{"formula": "La2Rh3Ga9", "sg": "Cmcm", "xc": "DFT-r2SCAN", "volume [Å3/atom]": 17}
{"formula": "hafnium monosilicide", "sg": "No. 63", "xc": "DFT-r2SCAN", "magnetization M [μ_B/atom]": 0.0}
{"formula": "CaPr3Te4", "sg": "No. 221", "xc": "r²SCAN+rVV10", "lowest plasma energy ħω_p over all polarisations [eV]": 4.93, "ratio of the two largest principal plasma energies (smaller/larger)": 1, "solar absorptance α_s (flat surface) [%]": 51, "−Re(ε)/Im(ε) at a wavelength of 800 nm": 1.81, "optical reflectance for 800 nm light [%]": 67, "reflectance contrast between polarisations at 800 nm [points]": 0}
{"formula": "CoSn", "sg": "No. 191", "case": "(10-13) slab", "xc": "DFT-r2SCAN", "surface energy per unit area [J m-2]": 1.2}
{"formula": "TiPdPb", "sg": "No. 62", "case": "(1 0 0) slab", "xc": "DFT-PBEsol", "surface energy per unit area [J m-2]": 1.3}
{"formula": "RbTeO3", "sg": "No. 15", "case": "(3 1 -2) slab", "xc": "DFT-r2SCAN", "surface energy per unit area [J m-2]": 0.3}
{"formula": "Sr3Bi4O9", "sg": "No. 9", "case": "(1 1 -3) slab", "xc": "DFT-r2SCAN", "remark": "perhaps lowered by a distortion", "surface energy per unit area [J m-2]": 0.6}
{"formula": "HgZnSi2As4", "sg": "I-4", "xc": "DFT-r2SCAN", "volume [Å3/atom]": 23}
{"formula": "CaAl3C3", "sg": "No. 194", "xc": "DFT-r2SCAN", "lowest plasma energy ħω_p over all polarisations [eV]": 2.75, "ratio of the two largest principal plasma energies (smaller/larger)": 0.98, "solar absorptance α_s (flat surface) [%]": 63, "light transmittance τ_v of a layer of thickness 200 nm under daylight illumination [%]": 8, "−Re(ε)/Im(ε) at a wavelength of 555 nm": 0.00, "optical reflectance for 555 nm light [%]": 15}
{"formula": "MgMnB4", "sg": "Pbam", "xc": "DFT-HSE06", "calculated E_g^dir [eV]": 0.99, "density ρ [g/cm^3]": 3.89, "ΔE vs. competing phases [meV/atom]": 38}
{"formula": "Na3Pt2", "sg": "No. 167", "xc": "DFT-r2SCAN", "heat of formation [eV per atom]": -0.2}
{"formula": "ordered Zr0.25Ti0.75", "sg": "No. 191", "case": "(40-41) slab", "xc": "DFT-r2SCAN", "workfunction [eV]": 3.3}
{"formula": "ZnGaAlGeN4", "sg": "No. 82", "case": "temperature: 300", "xc": "DFT-r2SCAN", "r2SCAN BTE lattice thermal conductivity along c at room temperature [W/mK]": 74.73}
{"formula": "indium monosulfide", "sg": "No. 71", "expt.": "InS (β, orthorhombic, Pnnm): band gap = 2.07 eV (indirect)", "xc": "DFT-HSE06", "calculated bandgap energy [eV]": 2.1}
{"formula": "ZnBeSe2", "sg": "No. 122", "xc": "TASK", "calculated smallest vertical gap minus fundamental gap at the TASK level [eV]": 0.00}
{"formula": "SiS2F12", "sg": "No. 148", "case": "(10-17) slab", "xc": "r²SCAN+rVV10", "surface energy per unit area [J m-2]": 0.2}
{"formula": "ThIrSb", "sg": "No. 216", "case": "temperature: 900, bands: hse06, carriers: holes, doping: 19", "xc": "AMSET without the carriers' screening of phonons (r²SCAN's bands fitted to HSE06's, with spin-orbit coupling)", "AMSET thermopower at 900 K for 10¹⁹ cm⁻³ hole doping [uV/K]": 539, "(S²σ)_max for hole doping (AMSET, T = 900 K) [μW/(cm K²)]": 95.9, "AMSET best-axis power factor S²σ at optimal hole doping at 900 K [μW/(cm K²)]": 95.9, "thermoelectric power factor (PF) anisotropy ratio, best/worst axis, with hole doping optimized for the best axis (AMSET, T = 900 K)": 1.0, "peak p-type ZT at 900 K with an assumed lattice thermal conductivity": 2.50}
{"formula": "Ge2OsTe2", "sg": "No. 14", "xc": "r²SCAN+rVV10", "heat of formation [eV per atom]": 0.1}
{"formula": "cesium tantalate", "sg": "No. 14", "xc": "DFT-HSE06", "calculated E_g^dir [eV]": 5.85, "calculated energy gap including spin-orbit interaction [eV]": 5.82, "density ρ [g/cm^3]": 6.23, "ΔE vs. competing phases [meV/atom]": 4}
{"formula": "Sr7Bi2F10", "sg": "I4/mmm", "xc": "DFT-r2SCAN", "product of bulk resistivity and electron mean free path [10⁻¹⁶ Ω m²]": 46.1, "minimum ρλ over the transport axes [10⁻¹⁶ Ω m²]": 30.7, "majority-minus-minority spin polarisation of the current [%]": 0.00}
{"formula": "Mg11NiO12", "sg": "No. 123", "case": "temperature: 300, grain: 20", "xc": "Boltzmann equation in r²SCAN+U", "remark": "without scattering by spins", "r2SCAN+U BTE lattice thermal conductivity κ_lat at room temperature, averaged over x, y and z [W/mK]": 31.57, "minimum over directions of the lattice thermal conductivity κ_l at room temperature from Boltzmann transport using r2SCAN with a Hubbard U correction [W/mK]": 29.71, "lattice thermal conductivity anisotropy κ_max/κ_min at room temperature (r2SCAN+U, BTE)": 1.09, "orientationally averaged lattice contribution to the thermal conductivity for a crystallite size of 20 nm at room temperature (DFT+U, r2SCAN functional) [W/mK]": 12.4}
{"formula": "Sc4Te4Se", "sg": "No. 12", "xc": "r²SCAN+rVV10", "heat of formation [eV per atom]": -1.5}
{"formula": "ordered Hg0.25Cd0.75Se2", "sg": "No. 148", "xc": "DFT-HSE06", "calculated E_g^dir [eV]": 1.35}
{"formula": "V4CAs3", "sg": "No. 194", "case": "(10-12) slab", "xc": "DFT-PBEsol", "surface energy per unit area [J m-2]": 1.8}